First-principles data

| Crystal | Space group | Case | Theory | Remark | Result |
|---|---|---|---|---|---|
| Pt6VTa | Cmmm, orthorhombic | - | r2SCAN meta-GGA | - | volume 15.2 Å³/atom |
| SnY6SiC2 | Fm-3m, cubic | - | vdW-DF3-opt1 | - | density of states within about 0.4 eV of the Fermi level 0.409 states/eV per atom |
| Cd2Hg2ZnS5 | Imm2 | - | Stillinger-Weber (force field) | without LO-TO splitting | highest zone-center phonon frequency 437 cm-1 |
| Mg3ZnO4 | Cmmm | at 8 GPa | HSE06 hybrid DFT | - | calculated smallest direct gap 5.705 eV |
| CaSiP2 | I-42d | - | DFT (PBEsol) | - | volume 20.9 Å³/atom |
| NiAl2 | Fm-3m | - | BLYP | - | volume 15.9 Å³/atom |
| Cd4Zn4S7Se | P3m1 | - | optB88-vdW | - | volume 23.6 Å³/atom |
| Na3ClBr2 | P-3m1 | - | r2SCAN meta-GGA | - | mean electron effective mass 0.35 m_e |